Simulation summary

crystal	symmetry	system	functional	remark	result
orthorhombic Lu2Zr3Al3	Amm2, orthorhombic	-	SevenNet-0 (machine-learned potential)	doubtful: it relaxed to a cell whose proportions differ from the given one's by over 8%	cell volume per atom 21.7 Å3/atom
orthorhombic BiFeO2S	Pmm2, orthorhombic	-	rev-vdW-DF2	-	heat of formation -0.77 eV/atom
Li5BiO	F-43m	at 8 GPa	GW (G0W0@PBE)	-	computed bandgap energy 1.37 eV
GeO	-	atomically thin sheet	r²SCAN	doubtful	cell parameter a 4.394 Å